When the (0001) surface of Mg4Ti3N6 (R-3m) is calculated with RPBE (remark: on (0001), nearest to Mg), the DFT-RPBE H2O dissociation barrier relative to the adsorbed molecule is 0.22 eV and the DFT-RPBE transition state energy for dissociative chemisorption of H2O is -0.03 eV.